First-principles data

Calculations on Th3P4-type As4Th3 (temperature: 600) with Boltzmann equation in r2SCAN yield a directionally averaged lattice thermal conductivity κL at 600 K from the r2SCAN phonon BTE of 1.65 W/mK, a 600 K lattice thermal conductivity (LTC) in the lowest-κ direction from r2SCAN Boltzmann transport calculations of 1.65 W/mK, an anisotropy factor κ_lat(max)/κ_lat(min) at T = 600 K from the BTE with the r2SCAN meta-GGA of 1.00, a mean relative phonon linewidth at 600 K (BTE, r2SCAN) of 1.6 % and a wave-like tunneling fraction of the lattice thermal conductivity at 600 K from the Boltzmann transport equation with r2SCAN of 9 %.